Compound; Space group; Case; experiment; Method; Remark; Result
Ag7Cu; R-3m; -1% biaxial strain in the (0001) plane; -; PET-OMat-S (machine-learned potential); -; atomic volume 17 Å³ per atom
BaS; P63/mmc; +6.75% shear strain between [0001] and [11-20]; unstrained BaS (rock salt, Fm-3m): band gap = 3.8 eV (indirect); SCAN0; -; calculated electronic band gap 3.7 eV
BaCu2SnS4; I222; at 2 GPa; BaCu2SnS4 (trigonal, P31) at ambient pressure: band gap = 1.96 eV; HSE; -; calculated electronic band gap 1.9 eV
MnFe5Ni6; Cmmm; -; -; SevenNet-0 (machine-learned potential); without LO-TO splitting; top zone-centre optical mode 280 1/cm